Calculations on the lithium ytterbium antimonide Li3YbSb2 (P-3m1) with r²SCAN yield a formation energy of -0.89 eV/atom.
With r²SCAN, we obtain for Sr2GaSbS5 (Cmc21) a formation energy of -1.43 eV/atom.